First-principles data

Calculations on Ni2LaP2 [#139] with r2SCAN meta-GGA (remark: without LO-TO splitting) yield a highest zone-center phonon frequency of 326 cm⁻¹.
With r2SCAN meta-GGA, we obtain for MgSiO3 [Pbcn] a mean on site force constant (Mg) of 171 N/m, a mean on site force constant (Si) of 756 N/m and a mean on site force constant (O) of 341 N/m.
Calculations on SrTcO3 [Pnma] with r²SCAN and HSE06 yield a strongest infrared line of 544 cm-1, a strongest infrared line's intensity of 1705 km/mol, a total infrared intensity of 8046 km/mol and a highest polar longitudinal frequency of 779 cm-1.
Calculations on ordered Sn0.75Ge0.25S [#6] with r²SCAN+rVV10 yield a mean on site force constant (Sn) of 86 N/m, a mean on site force constant (Ge) of 88 N/m and a mean on site force constant (S) of 90 N/m.